First-principles data

Within r²SCAN ΔSCF on r²SCAN+rVV10 geometries, a surface Mo atom (bonded to 10 Mo, and to Si of the adsorbate; 0.1 Å above the adsorbate-free surface's top heavy atom; one of 3 alike) beside intact adsorbed SiH2 on clean Mo(110) (areal coverage of 0.89 per square nanometer) (remark: its lab check passed, but had no case like this; at best metastable, as a reacted form is lower) is found to have an E<sub>B</sub>(Mo 3d5/2) (E<sub>F</sub> = 0, calibrated to one experimental line) of 227.75 eV, a ΔE<sub>B</sub>(Mo 3d5/2) relative to the substrate line of -0.14 eV, a Mo 3d5/2 BE shift from the substrate line (initial-state part only) of -0.03 eV and a final-state contribution to the Mo 3d5/2 core-level shift relative to the substrate peak of -0.11 eV.